DFT results

r2SCAN+D3(BJ)-ATM predicts that an arsenic dopant on an oxygen site (As(O)) in scheelite-type ZrSiO4 (1 in every 16 substituted) has a total magnetization of the cell of 1 μ_B and a max. atomic spin moment m_s of 0.330 μ_B. PBEsol+SOC gives an antimony dopant on a cadmium site (Sb(Cd)) (next to 4 Se) in Cd3Se2Te (P31m) (1 in every 18 substituted) (remark: doubtful: the moment doesn't fit the electron count, so bands are partly filled on this k-mesh) a total magnetization of the cell of 0.737 μ_B, a max. atomic spin moment m_s of 0.206 μ_B and a maximum absolute site-resolved orbital moment m_orb of 0.001 μ_B. PBEsol+U gives a nitrogen dopant on an oxygen site (N(O)) (10-fold site) in rhombohedral SrUO4 (1 in every 16 substituted) a total magnetization of the cell of 1 μ_B and a max. atomic spin moment m_s of 0.490 μ_B. GGA-PBEsol gives a calcium dopant on a potassium site (Ca(K)) (9-fold site) in KInBr3 (P-3) (1 in every 8 substituted) (remark: doubtful: the moment doesn't fit the electron count, so bands are partly filled on this k-mesh) a total magnetization of the cell of 0.778 μ_B and a max. atomic spin moment m_s of 0.142 μ_B. optPBE-vdW gives Ti substituting for Mn in MnNi7 (Fm-3m) (1 in 4) (remark: doubtful) a total magnetization of the cell of 24.39 μ_B. r²SCAN gives a chromium dopant on a vanadium site (Cr(V)) in VP2O7 (P21) (1 in every 4 substituted) a total magnetization of the cell of 5 μ_B and a max. atomic spin moment m_s of 2.470 μ_B. TASK gives a neutral barium vacancy defect (Vac(Ba)) (next to 4 H) in Ba8Sb4OH2 (I4/mmm) (cell size N_atoms = 30) (remark: doubtful: the moment doesn't fit the electron count, so bands are partly filled on this k-mesh) a total magnetization of the cell of 1.235 μ_B and a max. atomic spin moment m_s of 0.098 μ_B. SCAN+rVV10 predicts that a tellurium dopant on an iodine site (Te(I)) (site 2 of 8) in 8H-CdI2 (P3m1) (1 in every 24 substituted) has a total magnetization of the cell of 1 μ_B and a max. atomic spin moment m_s of 0.383 μ_B. GGA-PBEsol gives Sn substituting for Al (site 1 of 5) in Ga3Al5N7P (P3m1) (1 in 15) (remark: doubtful: the moment doesn't fit the electron count, so bands are partly filled on this k-mesh) a total magnetization of the cell of 0.554 μ_B and a max. atomic spin moment m_s of 0.087 μ_B. WC gives Sn substituting for As in chalcopyrite MgSiAs2 (I-42d) (12.5% Sn) (remark: doubtful: the moment doesn't fit the electron count, so bands are partly filled on this k-mesh) a total magnetization of the cell of 0.883 μ_B and a max. atomic spin moment m_s of 0.381 μ_B. rVV10 predicts that a phosphorus dopant on a germanium site (P(Ge)) in La2GeI2 (R-3m) (1 in every 7 substituted) (remark: doubtful) has a total magnetization of the cell of 0.442 μ_B and a max. atomic spin moment m_s of 0.013 μ_B. B3LYP gives a neutral molybdenum-on-selenium antisite (Mo(Se)) (site 3 of 5) in Mo4S2Se5Te (P3m1) (cell size N_atoms = 36) (remark: doubtful) a total magnetization of the cell of 2 μ_B and a max. atomic spin moment m_s of 1.404 μ_B. WC predicts that Cu substituting for Ge in MnGaGe (P4/nmm) (1 in 8) (remark: doubtful) has a total magnetization of the cell of 15.26 μ_B. TASK predicts that a neutral indium-on-phosphorus antisite (In(P)) (site 5 of 6) in InGaAl4P6 (P3m1) (cell size N_atoms = 36) (remark: doubtful) has a total magnetization of the cell of 2 μ_B. r²SCAN predicts that a neutral Co-on-Cu antisite (next to 8 Al, 5 Cu and 1 Ru) in Ru2CoCu2Al5 (P4mm) (40-atom cell) (remark: doubtful) has a total magnetization of the cell of 3.32 μ_B and a max. atomic spin moment m_s of 1.253 μ_B. r²SCAN predicts that a phosphorus dopant on a sulfur site (P(S)) (next to 2 Mg and 2 Zn) in MgZn5S3Se3 (Cm) (11.1% P substitution) has a total magnetization of the cell of 1 μ_B and a max. atomic spin moment m_s of 0.318 μ_B. vdW-DF2 predicts that a neutral aluminum-on-sulfur antisite (Al(S)) (site 3 of 3) in Al2S3 (C2/m) (cell size N_atoms = 60) has a total magnetization of the cell of 1.005 μ_B and a max. atomic spin moment m_s of 0.081 μ_B. r²SCAN predicts that a neutral calcium vacancy defect (Vac(Ca)) (8-fold site) in CaCO3-IIIb (cell size N_atoms = 40) has a total magnetization of the cell of 2 μ_B and a max. atomic spin moment m_s of 0.198 μ_B. MS2 gives P substituting for O (3-fold site) in LiH3O2 (C2/m) (1 in 16) a total magnetization of the cell of 1 μ_B and a max. atomic spin moment m_s of 0.363 μ_B. r²SCAN gives a neutral Sb vacancy (site 1 of 2) in In2AsSb (P1) (32-atom cell) a total magnetization of the cell of 0.990 μ_B and a max. atomic spin moment m_s of 0.157 μ_B. GGA-PBEsol gives a silicon dopant on a gallium site (Si(Ga)) (4-fold site) in SrFeGa4 (Pmma) (1 in every 16 substituted) (remark: doubtful: a label or description may not fit the structure that was computed) a total magnetization of the cell of 1.227 μ_B. optB86b-vdW gives a cadmium dopant on a germanium site (Cd(Ge)) in GeS2 (I-42d) (1 in every 10 substituted) a total magnetization of the cell of 1.931 μ_B and a max. atomic spin moment m_s of 0.195 μ_B. TASK gives a neutral calcium vacancy defect (Vac(Ca)) in Ca2NH (Fd-3m) (cell size N_atoms = 32) a total magnetization of the cell of 2 μ_B and a max. atomic spin moment m_s of 0.468 μ_B. HSEsol predicts that a neutral arsenic vacancy defect (Vac(As)) in NaBeAs (P63/mmc) (cell size N_atoms = 54) has a total magnetization of the cell of 1 μ_B and a max. atomic spin moment m_s of 0.036 μ_B.